We ran rev-vdW-DF2 on Ru_3/Si(100)-(2×1) with each dimer capped by one OH and one H, all OH groups lying along one side of the row (lowest-energy configuration found, surface reaction allowed) (remark: the same calculation in r2SCAN+rVV10 missed its lab check; an atom lies within the surface; it reacts with the surface, and a lower structure may well be missing) and found that its binding energy per atom against isolated adatoms (positive if bound) is 0.45 eV, its energy per atom relative to the bulk metal is 1.27 eV and its binding energy per atom against free atoms (positive if bound) is 5.89 eV. We ran r²SCAN+rVV10 on an adsorbed aluminum cluster of 6 atoms on clean TiN(100) (best structure from the search, no reaction with the substrate) (remark: this method missed its lab check) and found that its binding energy per atom against isolated adatoms (positive if bound) is 0.62 eV, its energy per atom relative to the bulk metal is 0.28 eV, its binding energy per atom against free atoms (positive if bound) is 3.46 eV, its energy to split into adsorbed clusters of 4 and 2 atoms is 0.50 eV and its energy to split into adsorbed clusters of 3 and 3 atoms is 0.99 eV.